Simulation summary

Compound & Space group & System & Functional & Remark & Smallest-magnitude principal value of the ²⁷Al hyperfine tensor [MHz] & ²⁷Al principal hyperfine constant A_ii (middle in magnitude) [MHz] & Principal ²⁷Al hyperfine coupling of largest magnitude [MHz] \\
\hline
α-Al2O3 & #167 & Ir at an interstitial site, charge -2, spin 1/2, about C1 symmetry, nucleus: Al with 6 O at 1.84 to 1.99 Å, 4.37 Å from the atom with the most spin & HSE06 & a lower, rearranged state exists; the isotropic part lacks core polarization & 37.9 & 38.0 & 45.8 \\
wurtzite AlN & P63mc & Ga on Al's site next to Zr on Al's site, charge 0, spin 1/2, about Cs symmetry, nucleus: Al with 4 N at 1.87 to 1.93 Å, 2.93 Å from the atom with the most spin, mean of 2 alike & HSE06 & the isotropic part lacks core polarization & 3.14 & 4.52 & 5.56 \\